{"compound": "AgRbI2", "space_group": "I-4m2, #119", "system": "(100) surface plane, 6.7 Å thick film", "method": "DFT (PBEsol)", "remark": "doubtful: the cell's symmetry or starting geometry may have kept it from a lower structure", "specific surface energy [J/m²]": 0.24}
{"compound": "SnHfS2Te2", "space_group": "P3m1, #156", "method": "OFR2", "density of states within about 0.4 eV of the Fermi energy [states/eV per atom]": 0.331}
{"compound": "Ni2Cu2Ca3As4", "space_group": "P-3m1, #164", "system": "neutral vacant copper site (VCu), 33 atoms per supercell", "method": "hybrid DFT (HSE06)", "density of states within about 0.4 eV of the Fermi energy [states/eV per atom]": 0.326}
{"compound": "ZnCo2RhSc4", "space_group": "R-3m, #166", "system": "platinum on the rhodium site (PtRh), substitution level 1/4", "method": "DFT (r2SCAN)", "density of states within about 0.4 eV of the Fermi energy [states/eV per atom]": 0.577, "spin polarization near EF [%]": -0.61, "net magnetic moment of the simulation cell (spin only) [μ_B]": 3.977, "largest local magnetic moment (spin contribution) [μ_B]": 1.401}
{"compound": "lithium orthoniobate", "space_group": "Pmn2_1, #31", "system": "(110) surface plane, 8.5 Å thick film", "method": "r2SCAN+D3(BJ)-ATM", "E_vac − E_CBM [eV]": 0.90}
{"compound": "Ga2AuMgBa", "space_group": "Imm2, #44", "system": "(100) surface plane, 8.9 Å thick film", "method": "DFT (PBEsol)", "density of states within about 0.2 eV of the Fermi energy [states/eV per atom]": 0.729}
{"compound": "AgCuIn2Se4", "space_group": "I-42m", "system": "(100) surface, 8.9 Å film", "method": "HSEsol", "IP [eV]": 6.19}
{"compound": "TaHfTiSe6", "space_group": "P1, #1", "method": "r2SCAN+D3(BJ)", "density of states within about 0.4 eV of the Fermi energy [states/eV per atom]": 0.387}
{"compound": "In8AuY2", "space_group": "Cmmm, #65", "method": "DFT (PBEsol)", "density of states within about 0.4 eV of the Fermi energy [states/eV per atom]": 0.413}
{"compound": "BiSbV2O8", "space_group": "I-4, #82", "method": "DFT (r2SCAN)", "directionally averaged hole effective mass (harmonic mean) [m_e]": 1.231}
{"compound": "NiBa4", "space_group": "Fdd2, #43", "system": "neutral vacant nickel site (VNi), supercell of 30 atoms, under nickel-rich conditions", "method": "DFT (r2SCAN)", "E_form [eV]": -0.12}
{"compound": "Pd3Fe2Mn2", "space_group": "Imm2, #44", "method": "PBEsol+DMFT", "calculated energy gap [eV]": 0.00}
{"compound": "CsH4AlO2F4", "space_group": "C2/c, #15", "system": "neutral aluminum interstitial (Al_{i}), 24 atoms per supercell", "method": "r2SCAN+D3(BJ)-ATM", "remark": "doubtful: differences from other cells or methods may come from unequal k-meshes, smearings or other settings", "largest local magnetic moment (spin contribution) [μ_B]": 0.071}
{"compound": "GaAl3As3Sb", "space_group": "P3m1", "method": "hybrid DFT (HSE06)", "calculated lowest direct bandgap [eV]": 0.886}
{"compound": "TiDyGe", "system": "(001)-oriented film, thickness of about 8 Å, with substitution of the outermost Dy by Sc", "method": "hybrid DFT (HSE06)", "calculated energy gap [eV]": 0.00}
{"compound": "Al3MoTi2", "space_group": "Cmmm, #65", "system": "(100) surface plane, 6.1 Å thick film", "method": "HSE12", "remark": "doubtful: it includes the strain energy of another functional's geometry", "specific surface energy [J/m²]": 1.90}
{"compound": "Ti8C3N2", "space_group": "C2/m", "system": "(110) surface, 15.4 Å film", "method": "GAM", "WF [eV]": 3.25}
{"compound": "In5AlAs3Sb3", "space_group": "Pm", "method": "hybrid DFT (HSE06)", "calculated maximum gap around the Fermi energy [eV]": 0.343, "calculated gap between the highest occupied and lowest unoccupied levels [eV]": 0.343}
{"compound": "CuYbSb", "space_group": "P6_3/mmc, #194", "system": "silver on the copper site (AgCu), substitution level 1/8", "method": "DFT (r2SCAN)", "remark": "doubtful: the average over energy may be far from the value at the Fermi level itself, and can even change the other way", "density of states within about 0.4 eV of the Fermi energy [states/eV per atom]": 4.313}
{"compound": "Sr5Ga2Sn", "space_group": "Fmmm", "system": "neutral Sn vacancy, 32-atom cell", "method": "r2SCAN-L", "density of states within about 0.4 eV of the Fermi energy [states/eV per atom]": 0.870}
{"compound": "silver thioarsenate", "space_group": "Pmn2_1, #31", "system": "(100) surface plane, 11.6 Å thick film", "method": "DFT (PBEsol)", "E_vac − E_CBM [eV]": 4.73}
{"compound": "Ga4Ir2Sc3", "space_group": "C2/m, #12", "system": "(110) surface plane, 7.8 Å thick film", "method": "SOGGA", "density of states within about 0.2 eV of the Fermi energy [states/eV per atom]": 0.678}
{"compound": "YB2C", "space_group": "Pbam, #55", "system": "(010) surface plane, 3.4 Å thick film", "method": "DFT (PBEsol)", "specific surface energy [J/m²]": 2.70}
{"compound": "CaTi2O4-type magnesium aluminate", "system": "antimony on the magnesium site (SbMg), substitution level 1/10", "method": "hybrid DFT (HSE06)", "cell length a [Å]": 2.800, "unit-cell edge length b [Å]": 9.233, "c-axis lattice parameter [Å]": 9.449, "mean distance between the dopant and its 6 nearest neighbours [Å]": 2.340, "volume change per atom [%]": 2.811}